Calculated properties

* clean (100) surface of TiN, N atom (in C9H17HfN2; bonded to 2 C and Hf, and to Ti of the surface; one of 2 alike) of the adsorbed product of the step HfCp(NMe2)3 → Hf(C5H5)(NMe2)2* + NMe2*, coverage 0.86 per nm²: PBEsol ΔSCF on r²SCAN+rVV10 geometries (remark: not checked against measurements; the program warned about the relaxation's electronic state; the product may have lower forms; the hole is probably overscreened in this small cell) core-level N 1s binding-energy shift (relative to N bonded to 2 C and Hf in gaseous HfCp(NMe2)3, after adding the adsorbate-free surface's work function) -1.00 eV
* Si$_4$O$_5$N$_2$/Si(001) stack, N atom (bonded to 3 Si at 1.74 to 1.79 Å; 2.6 Å from the defect's centre; 0.3 Å into the amorphous Si4O5N2 from the interface) at an O vacancy (charge 0; 2.7 Å into the amorphous Si4O5N2 from the interface) in a stack: HSE06 ΔSCF (remark: atoms' shifts narrowly missed their lab check; one small model of the interface) core-level N 1s binding-energy shift (relative to the mean line inside the amorphous Si4O5N2 without the defect) -0.68 eV
* OH-terminated α-cristobalite SiO$_2$(101) bearing 4.9 single Si–OH groups per square nanometer, N atom (in a molecule with no bond to the surface; bonded to 2 C and Si; accepting an H bond from O) of intact adsorbed SiMe3(NEt2), coverage 0.61 per nm²: PBEsol ΔSCF on r²SCAN+rVV10 geometries (remark: not checked against measurements) core-level N 1s binding-energy shift (relative to N bonded to 2 C and Si in gaseous SiMe3(NEt2)) 0.56 eV
* hydroxylated monoclinic ZrO2(-111), with 4.5 bridging OH per nm², N atom (in C6H4N3; bonded to N and C; accepting an H bond from O) of reacted benzotriazole (split into C6H4N3 (on Zr) and H (on O)), coverage 0.75 per nm²: r²SCAN ΔSCF on r²SCAN+rVV10 geometries (remark: not checked against measurements; other products may be lower) core-level N 1s binding-energy shift (relative to N bonded to N and C in gaseous benzotriazole) -1.10 eV, initial-state part of the N 1s shift (relative to N bonded to N and C in gaseous benzotriazole) 0.42 eV, final-state (screening) part of the N 1s shift (relative to N bonded to N and C in gaseous benzotriazole) -1.52 eV
* 4H-SiC(0001), with one H on each top Si atom, N atom (in C6H18HfN3; bonded to 2 C and Hf; one of 3 alike) of the adsorbed product of the step Si-H* + Hf(NMe2)4 → Si-Hf(NMe2)3* + HNMe2, coverage 1.02 per nm²: HSE06 ΔSCF on r²SCAN+rVV10 geometries (remark: not checked against measurements; the product may have lower forms) core-level N 1s binding-energy shift (relative to N bonded to 2 C and Hf in gaseous Hf(NMe2)4) 0.26 eV
* β-Si$_3$N$_4$, interstitial O atom (O$_{\mathrm{i}}$), charge 0, atom: N with 1 O at 1.52 Å and 3 Si at 1.78 to 1.87 Å, 1.5 Å from the defect: PBEsol ΔSCF on r²SCAN geometries (remark: such values missed their lab check) core-level N 1s binding-energy shift (relative to the same site in the perfect crystal) 2.27 eV, core-level N 1s binding-energy shift (relative to the mean over N's sites in the perfect crystal) 2.37 eV
* H-covered Ru(0001) (θ = 1 ML, fcc sites), N atom (bonded to 2 H and C, and to Ru of the surface) of intact adsorbed BuNH2, coverage 0.99 per nm²: r²SCAN ΔSCF on r²SCAN+rVV10 geometries (remark: not checked against measurements) core-level N 1s binding-energy shift (relative to N bonded to 2 H and C in gaseous BuNH2, after adding the adsorbate-free surface's work function) -0.42 eV, initial-state part of the N 1s shift (relative to N bonded to 2 H and C in gaseous BuNH2, after adding the adsorbate-free surface's work function) 2.56 eV, final-state (screening) part of the N 1s shift (relative to N bonded to 2 H and C in gaseous BuNH2, after adding the adsorbate-free surface's work function) -2.98 eV
* Si$_3$N$_4$/Al$_{0.25}$Ga$_{0.75}$N (polar faces), N atom (bonded to 3 Ga at 1.87 to 1.88 Å; 3.6 Å from the defect's centre; 0.8 Å into the Al0.25Ga0.75N from the interface at the N face (000-1) of Al0.25Ga0.75N) at a Si dangling bond (backed by three N) (charge 0; spin moment 1 μB; 1.0 Å into the amorphous Si3N4 from the interface at the N face (000-1) of Al0.25Ga0.75N) in a stack: PBEsol ΔSCF on HSE06 geometries (remark: atoms' shifts narrowly missed their lab check; one small model of the interface; the mean of any spin-split line) core-level N 1s binding-energy shift (relative to the same atom without the defect) 0.00 eV
* bare C54-TiSi2(001), N atom (bonded to H, C and N, and to Ti of the surface) of intact adsorbed benzotriazole, coverage 0.64 per nm²: PBEsol ΔSCF on r²SCAN+rVV10 geometries (remark: not checked against measurements; the thin slab distorts; the surface is metastable, as it has a lower form) core-level N 1s binding-energy shift (relative to N bonded to H, C and N in gaseous benzotriazole, after adding the adsorbate-free surface's work function) -2.36 eV
* sinoite (Si$_2$N$_2$O), vacancy–O complex (V$_{\mathrm{Si}}$–O$_{\mathrm{N}}$), charge -3, atom: N with 2 Si at 1.61 to 1.62 Å, 1.9 Å from the defect: PBEsol ΔSCF on r²SCAN geometries (remark: such values missed their lab check) core-level N 1s binding-energy shift (relative to the perfect crystal) -4.26 eV
* bare Cu(111) surface, N atom (bonded to C and N, and to Cu of the surface) of intact adsorbed 1,2,4-triazole, coverage 1.14 per nm²: RPBE ΔSCF on r²SCAN+rVV10 geometries (remark: not checked against measurements) core-level N 1s binding-energy shift (relative to N bonded to C and N in gaseous triazole, after adding the adsorbate-free surface's work function) -0.89 eV
* bare W(110), N atom (in C8H22MoN4; bonded to 2 C and Mo, and to W of the surface; N-C 1.44 to 1.46 Å, N-Mo 2.29 Å, N-surface W 2.14 Å; one of 2 alike) of reacted Mo(NMe2)4 (split into C8H22MoN4 (on W) and 2 × H (on W)), coverage 0.88 per nm²: RPBE ΔSCF on r²SCAN+rVV10 geometries (remark: not checked against measurements; other products may be lower) core-level N 1s binding-energy shift (relative to N bonded to 2 C and Mo in gaseous Mo(NMe2)4, after adding the adsorbate-free surface's work function) -0.33 eV
* (0001)-oriented GaN with three-quarters of a monolayer of fluorine atoms, referenced to the topmost gallium layer, surface N atom (bonded to 4 Ga; 2.6 Å below the surface's top heavy atom; one of 5 alike): r²SCAN ΔSCF on r²SCAN+rVV10 geometries (remark: its lab check passed, but had no case like this; the slab has an unscreened polarization field; the slab's own field lowers the top's lines by roughly 0.2 eV against the substrate's) core-level N 1s binding-energy shift (relative to the substrate's own line) -0.34 eV, initial-state part of the N 1s shift (relative to the substrate's own line) -0.54 eV
* bare Co(0001) surface, N atom (in C6H15NSi; bonded to 2 C and Si) of reacted SiH3(NiPr2) (split into C6H15NSi (on Co) and 2 × H (on Co)), coverage 1.19 per nm²: RPBE ΔSCF on r²SCAN+rVV10 geometries (remark: not checked against measurements; other products may be lower; the hole is probably overscreened in this small cell) core-level N 1s binding-energy shift (relative to N bonded to 2 C and Si in gaseous SiH3(NiPr2), after adding the adsorbate-free surface's work function) -0.50 eV
* bare a-InGaZnO$_4$ surface, N atom (bonded to 3 C and In) of intact adsorbed (3-dimethylaminopropyl)dimethylindium, coverage 0.86 per nm²: HSE06 ΔSCF on r²SCAN+rVV10 geometries (remark: not checked against measurements; one small patch, and a learned potential made the glass; partly dissociated, with a bond stretched by over 18%; at best metastable, as a reacted form is lower) core-level N 1s binding-energy shift (relative to N bonded to 3 C and In in gaseous InMe2(dmp)) 1.23 eV
* bare Rh(111) surface, N atom (in C6H18HfN3; bonded to 2 C and Hf, and to Rh of the surface; one of 2 alike) of the adsorbed product of the step Hf(NMe2)4 → Hf(NMe2)3* + NMe2*, coverage 1.01 per nm²: r²SCAN ΔSCF on r²SCAN+rVV10 geometries (remark: not checked against measurements; the product may have lower forms) core-level N 1s binding-energy shift (relative to N bonded to 2 C and Hf in gaseous Hf(NMe2)4, after adding the adsorbate-free surface's work function) 0.66 eV, initial-state part of the N 1s shift (relative to N bonded to 2 C and Hf in gaseous Hf(NMe2)4, after adding the adsorbate-free surface's work function) 3.04 eV, final-state (screening) part of the N 1s shift (relative to N bonded to 2 C and Hf in gaseous Hf(NMe2)4, after adding the adsorbate-free surface's work function) -2.38 eV